Calculated properties

r2SCAN+rVV10 gives Ru_4/ML-MoTe2 (ML = monolayer) (remark: this method missed its lab check; reactions weren't searched for, so a lower one may exist) an energy difference E(surface bonds broken) − E(lowest intact form) of -7.20 eV.
DFT-r2SCAN gives an O atom (bonded to 3 Ga at 1.89 to 1.96 Å) in amorphous ternary oxide containing indium and gallium in a mole ratio of 1 to 2 (pristine structure from quench run 8) (remark: such values missed their lab check; a learned potential made the glass) a C_Q (e²qQ/h) of ¹⁷O of 4.16 MHz and an asymmetry parameter of the nuclear quadrupole interaction of 0.09.
DFT-PBEsol predicts that a Mg_i center in cubic BN (charge-neutral) (remark: from a small supercell, whose images affect the defect strongly) has a Mg–B distance to the 2nd nearest B atom of 1.89 Å, a Mg–B stretching force constant for the 2nd nearest B atom of 17.4 eV/Å², an interatomic distance r(Mg–B) to the 3rd through 4th closest B atoms of 1.93 Å, a Mg–B bond-stretching force constant k (3rd–4th closest B atoms) of 15.2 eV/Å², a d(Mg–N) for the 4th–5th nearest N atoms of 1.98 Å and a k_stretch(Mg–N) for the 4th–5th nearest N of 7.0 eV/Å².
LC-ωPBE-D3(BJ)/SMD//B3LYP-D4 predicts that Si-C bond cleavage of the Si(OH)3-C6H5 cluster by the OH⁻ anion in aqueous solution (pristine or plasma-exposed low-k film model) (1 M etchant, 3 more waters treated explicitly, associative channel) (remark: this method missed its lab check) has a Gibbs energy change ΔG for forming the prereaction complex from the separated reactants at 25 °C of -10.2 kJ/mol, a Gibbs free energy of the first transition state (Si-O bond formation) relative to the separated reactants at 25 °C of 42.7 kJ/mol, a ΔG(separated reactants → intermediate adduct) at 25 °C of 21.9 kJ/mol, a G(TS2) − ΣG(isolated reactants) for Si–C bond breaking with H transfer at 25 °C of 119.3 kJ/mol and a G_rel of the product complex (25 °C, reference: infinitely separated reactants) of -106.4 kJ/mol.
r2SCAN on HSE06 geometries predicts that a W_Hf-Sc_Hf pair in HfZrO4 (No. 7) (polar orthorhombic phase, Hf and Zr in alternate (001) planes, charge 0, spin 1/2, about C1 symmetry, nucleus: Zr with 7 O at 2.03 to 2.25 Å, 3.47 Å from the atom with the most spin) has a N↑ − N↓ in the atom's Voronoi cell of 0.004 electrons.
DFT-r2SCAN gives an As_O center in α-Al2O3 (No. 167) (net spin moment: 0 μB for charge +3, 1 μB for charge +2, metastable defect configuration for charge +2) (remark: it has rearranged away from the named sites; one charge is never the lowest (negative U); from an extrapolated curve; such barriers missed their lab check, and real ones can be far lower) an E_b,n (classical, CC diagram, q = +3 before capture) of 0.55 eV.
harmonic transition-state theory on RPBE//rev-vdW-DF2 gives the reaction Ni(tmeda)Cl2* → NiCl2* + tmeda* on Ni/Si-terminated NiSi(111) precovered with 2.6 N(CH3)2 per nm² (1.54 nm² cell, tmeda: tetramethylethylenediamine) (remark: the path may rise further; any barrier to entering the layer is left out; only an estimate, as no saddle converged; may be too fast, as any rise to the separated fragments isn't counted; may be bound too weakly, as this method favours another spin) a log₁₀ of the reaction probability per gas-surface collision at 300 °C, without blocking by the layer of -21.3.
ωB97M-V/SMD//B3LYP-D4 gives the aqueous-phase reaction between H2O2 and AlCl2(SbH2)(H2O) forming H2O and AlCl2(OSbH2)(H2O) (solutes in molecular (undissociated) form, 1 M in pure water, implicit solvation only) (remark: checked against only a few measurements) a ΔG_rxn at 25 °C of -440.8 kJ/mol and a change in electronic energy on reaction of -452.1 kJ/mol.
rev-vdW-DF2 gives CH3CH(CH3)NCCH3 adsorbed on the Al-terminated Ni2Al3(10-11) surface a q_ads (Bader) of -2.24 e, a ΔΦ_ads at an area of 1.21 nm² per adsorbate of -0.41 eV and a harmonic ν_max of the adsorbate of 3010 1/cm.
DFT-PBEsol gives Nb4 cluster on Pt(111) (prior to any reaction with the substrate) (remark: the same calculation in r2SCAN+rVV10 missed its lab check) an energy change on going from the flat-lying to the heaped or upright form of 1.27 eV.
HSE06 ΔSCF predicts that a Hf atom (bonded to 6 O at 1.90 to 2.24 Å and 1 H at 1.94 Å; bonded to the added H; 1.6 Å into the monoclinic HfO2 from the interface) at interstitial H (charge -1; 0.4 Å into the monoclinic HfO2 from the interface) in a stack of interface model of monoclinic HfO2(001) on a-SiO2 (remark: atoms' shifts narrowly missed their lab check; one small model of the interface; the frozen core made Hf's shifts 21% too large in test molecules) has a ΔE_B(Hf 4f) relative to the same atom in the defect-free system of -0.80 eV.
r2SCAN molecular dynamics predicts that one impact of a neutral 35 eV Ar atom on initially adsorbate-free p(2×2) asymmetric-dimer Si(100) slab with Cl added at an areal density of 10.2 nm⁻² (incident along the normal, aimed at a point 0.1 Å from the middle of the widest gap between the top atoms, trajectory axis 0.29 Å from Cl sitting 1.1 Å below the top and 0.60 Å from Si sitting 3.0 Å below the top, slab temperature 0 K, depth below the host's uppermost atom (above it counts as negative)) (remark: one trajectory, not a mean) has a projectile's kinetic energy 1 fs into the simulation of 35.01 eV, a projectile's kinetic energy 6 fs into the simulation of 34.92 eV, a projectile's kinetic energy 11 fs into the simulation of 33.82 eV, a projectile's kinetic energy 16.3 fs into the simulation of 26.68 eV, a projectile's kinetic energy 21.5 fs into the simulation of 9.92 eV and a projectile's kinetic energy 24.8 fs into the simulation of 3.28 eV.
DFT-r2SCAN gives As on O's site in wurtzite ZnO (P63mc) (net spin 1 μB at charge +2 and 2 μB at charge +1, in a metastable form at charge +2) (remark: one charge is never the lowest (negative U); one charge would lose its carrier to a band; such energies were too low in their lab check) a vertical PL energy, conduction band electron captured by the defect at q = +2 of 1.10 eV and an E_opt (vertical), hole photoionization to the valence band from charge +2 of 0.16 eV.
DFT-r2SCAN predicts that rhodium diffusing interstitially in TiSi2 (No. 63) (setting with a shortest and b longest) has a Rh magnetic moment at the saddle point of 0 μB, a V_rel (saddle point) of 24.8 Å³, a d_min(Rh-Si) at the TS of 2.25 Å and a d_min(Rh-Ti) at the TS of 2.68 Å.
LAK on r2SCAN geometries gives InGaZnO4 (R3m) with Br on 1.56% of the O sites (7.7×10²⁰ cm⁻³) (crystal with Ga and Zn in separate layers, periodic array of neutral dopants, site beside 1 Ga and 3 Zn, at the undoped r2SCAN lattice, no spin-orbit coupling) (remark: not checked against measurements) a relative band velocity at E_F (doped/undoped, with the dopant-array band-folding correction) of 1.01, a band-unfolding weight on the Fermi surface of 98 %, a relative Br weight in the band's Fermi-surface states of 0.8 % and a Fermi-surface band character from the original atom on the dopant site, before substitution of 0.7 %.
a mean-field microkinetic model on rev-vdW-DF2 (worse than guessing on published processes) predicts that Mo growth on Mo(111) by thermal ALD with sequential exposures to MoO2(acetylacetonate)2 and B2H6 (doses: 10 Pa for 2 s then 100 Pa for 10 s, with 5 s purges, acac: acetylacetonate) (remark: this model missed its lab check; the precursor already loosens a ligand as it lands; the model has no sink for the precursor's carbon, so any that stays limits growth; saturation is unsure, as dense layers rebuild the surface; no growth of Mo, with solid B favoured; that may be false, as this functional puts deposition too far uphill) has a net Mo GPC at 400 °C of 0.00 atoms/nm².
r2SCAN+rVV10 gives the band of the bend of OH bonded to Si (mixed with the Si-O stretch of OH bonded to Si; motion of the slab's own bonds; the lower in wavenumber of 2 such; one mode per cell) at the reacting site before the step O-SiMe3* + WF6 → O-WF5* + SiMe3F (earlier: SiMe3(NMe2) binds at O-H and loses NMe2 as HNMe2) on hydroxylated α-cristobalite SiO2(101) (single silanols, 4.9 OH/nm²) (A_cell = 1.6 nm²) a share of the assigned vibration in the band of 39 %.
TASK on r2SCAN geometries predicts that CdTe (F-43m) with As replacing 3.12% of the Te atoms (4.5×10²⁰ cm⁻³) (neutral dopants in a periodic supercell, lattice constants fixed at the undoped r2SCAN+rVV10 values, without SOC) (remark: the same calculation in HSE06 missed its lab check) has a theoretical band-gap change ΔE_g for jellium hole doping of the pure host to the same carrier concentration of 0.016 eV, a shift of the absorption edge to higher energy in the dopant-free host with the same number of holes in jellium of 0.257 eV, an optical mass of the pristine host at the same hole density with compensating jellium of 0.622 m_0 and an unscreened plasma energy of the undoped host at the same hole concentration with a jellium background of 1.00 eV.
r2SCAN on HSE06 geometries predicts that Be on Zr's site in monoclinic ZrO2 (P21/c) (charge -1, spin 1/2, about C1 symmetry, nucleus: O with 3 Zr at 2.12 to 2.27 Å and 1 O at 2.19 Å, with the most spin) (remark: this charge is never the stable one; in a test radical the isotropic part was over 25% off the all-electron value) has an isotropic ¹⁷O HFCC of -73.3 MHz and an anisotropic ¹⁷O hyperfine coupling constant b (A∥ = a + 2b) of -95.9 MHz.
LAK on r2SCAN geometries gives a Ga atom (neighbours O at 1.82, 1.85 and 1.86 Å; H at 1.56 Å; nearest metal Ga at 3.02 Å; 1.56 Å from the defect) at an O vacancy holding one H (charge +1; as H on metal; the missing O was bonded to 2 In and 2 Ga; nearest metals Ga at 1.9 Å, In at 2.3 Å, Ga at 2.4 Å, In at 2.5 Å and Ga at 3.4 Å) in amorphous ternary oxide containing indium and gallium in a mole ratio of 3 to 1 (remark: such values missed their lab check; a learned potential made the glass; the structure isn't a minimum in HSE06; includes a lasting rearrangement of the glass) a ⁷¹Ga quadrupolar coupling constant C_Q of 17.3 MHz and an asymmetry parameter of the nuclear quadrupole interaction of 0.78.
RPBE//rev-vdW-DF2 gives the reaction SiH4* → SiH3* + H* on Si-terminated CoSi2(111) precovered with 5.4 Co per nm² (1.12 nm² cell) (remark: no saddle was found on the path) an energy of the highest point on the proposed reaction path with respect to the isolated adsorbed products of 0.88 eV and a maximum energy along the proposed reaction path, relative to the gas-phase reactant of -1.05 eV.
B2GP-PLYP-D3(BJ)//ωB97X-D3(BJ) gives the gas-phase dissociative electron attachment e⁻ + NbF4(OtBu) → NbF4⁻ + OtBu (remark: not checked against measurements) an E_th (thermochemical, 0 K) of 2.71 eV.
optB88-vdW//rev-vdW-DF2 gives the reaction AlH2(acac)* → AlH(acac)* + H* on Al/Ru-terminated RuAl(110) (acac: acetylacetonate) (remark: the same calculation in rev-vdW-DF2 missed its lab check; the top lies below the separated reactants or products) an activation energy from the adsorbed reactant of 0.06 eV and a TS energy vs. gas-phase reactant of -3.59 eV.
binary-encounter-Bethe (BEB) theory on G0W0 levels//ωB97X-D3(BJ) gives gaseous YCl2(OSiMe3) (name: dichloro(trimethylsiloxo)yttrium) (remark: not checked against measurements) a σ_max (total electron-impact ionization) of 25.7 Å² and a peak position of the electron-impact ionization cross section of 70 eV.
DFT-r2SCAN gives an In atom (bonded to 4 O; to 5 O without the defect; 2.49 Å from the defect) at an O vacancy (charge 0; the missing O was bonded to 3 In; nearest metals In at 1.9 Å, In at 2.0 Å, In at 2.3 Å, In at 2.5 Å and In at 3.4 Å) in am-In2O3 (remark: such values missed their lab check, which had only other elements; a learned potential made the glass; it may ionize in a larger cell; includes a lasting rearrangement of the glass) a nuclear quadrupole interaction constant C_Q(¹¹⁵In) of -137 MHz and an asymmetry parameter of the nuclear quadrupole interaction of 0.53.
transition-state theory on HSE06-D3(BJ)//r2SCAN+rVV10 predicts that the reaction O-H* + O-Ti(OtBu)3* → (O)2Ti(OtBu)2* + tBuOH (later ligand exchange; following O-H* + Ti(OtBu)4 → O-Ti(OtBu)3* + tBuOH; the grafted Ti is bonded to one O and one OH of the surface) on OH-terminated anatase TiO2(001) with 4.7 terminal OH groups per nm² (lateral cell area of 1.28 nm²) (remark: r2SCAN+rVV10 missed its lab check on barriers; the products lie above the transition state) has a log10 of the rate constant in s⁻¹ at 100 °C of 11.2, a log10 of the rate constant in s⁻¹ at 200 °C of 11.5, a log10 of the rate constant in s⁻¹ at 300 °C of 11.8 and a log10 of the rate constant in s⁻¹ at 400 °C of 11.9.
DFT-HSE06 gives ferroelectric ZrO2 (space group Pca2_1) doped with aluminum at 12.5% of the cation sites in clusters of neighboring atoms and compensated by vacancies at 3.12% of the oxygen sites (mechanically free, Zr28Al4O62 cell, monodomain, long axis as 1, polarization as 3, sign of P taken from the fluorite reference) (remark: not checked against measurements) a piezoelectric stress constant e33 of -1.88 C/m2, a piezoelectric stress constant e31 of -1.45 C/m2, a piezoelectric stress constant e32 of -1.98 C/m2, a piezoelectric stress constant e15 of -0.11 C/m2 and a piezoelectric stress constant e24 of 0.54 C/m2.
r2SCAN+rVV10 predicts that Gd dopant on the Al sublattice at the (10-10)-plane 180° domain wall in wurtzite AlN (IDB* zigzag inversion boundary, net charge 0 on the defect, defect density on the wall 1 per 185 Å²) (remark: not checked against measurements) has a defect–domain-wall binding energy (positive = attractive) of 0.044 eV and a magnitude of the energy change of the defect from one domain to the other of 0.000 eV.
DFT-HSE06 gives a Be_Mg center in rutile MgF2 (No. 136) a photoluminescence linewidth at 300 K for recombination of a conduction-band electron with the defect in charge state +1 of 0.84 eV.
r2SCAN+rVV10//rev-vdW-DF2 predicts that N2H4* → NH2NH* + H* on Ru(0001) with 1.9 chd per nm² (1.59 nm² cell, chd: 1,3-cyclohexadiene) (remark: the same calculation in rev-vdW-DF2 missed its lab check on clean surfaces' barriers) has an activation energy from the adsorbed reactant of 0.80 eV and a reverse reaction barrier with respect to separately adsorbed products of 1.85 eV.
optB88-vdW on rev-vdW-DF2 geometries gives an ordered monolayer of the thiol C11H22S (R-SH → RS* + ½ H2, R = undec-10-enyl) on bare Ag(111) substrate (molecular coverage 4.63 nm⁻², 1 per periodic cell) (remark: not checked against measurements; noisy by about 0.05 eV) a bare-surface work function Φ_0 of 4.80 eV.
DFT-PBEsol predicts that BAs (No. 216) (pure shear stress on the (110) plane in the [1-10] direction) has a true (Cauchy) shear stress when sheared by 42% of 21.9 GPa and a true (Cauchy) shear stress when sheared by 45.5% of 21.4 GPa.